Computed values

r2SCAN predicts that Ag2 As1 In1 S4 (No. 1) has a shear modulus of 14.7 GPa, a Young's modulus (Y) of 39.1 GPa, a Poisson's ratio of 0.33, a mass per unit volume of 5.27 g/cm^3, a bulk modulus of elasticity of 36.4 GPa and a universal anisotropy index A^U of 1.3.

r2SCAN gives Au1 Pt2 Rh1 (No. 166) a shear modulus of 61.9 GPa, a Young's modulus (Y) of 169 GPa, a Poisson's ratio of 0.37, a mass per unit volume of 18.4 g/cm^3, a bulk modulus of elasticity of 213 GPa and a universal anisotropy index A^U of 0.95.

r2SCAN gives Hf1 Ni2 Sc1 (No. 38) a shear modulus of 38.8 GPa, a Young's modulus (Y) of 106 GPa, a Poisson's ratio of 0.36, a mass per unit volume of 8.80 g/cm^3, a bulk modulus of elasticity of 129 GPa and a universal anisotropy index A^U of 0.66.

r2SCAN predicts that In2 La1 Pt4 Y1 (No. 187) has a shear modulus of 39.4 GPa, a Young's modulus (Y) of 107 GPa, a Poisson's ratio of 0.35, a mass per unit volume of 12.2 g/cm^3, a bulk modulus of elasticity of 118 GPa and a universal anisotropy index A^U of 0.09.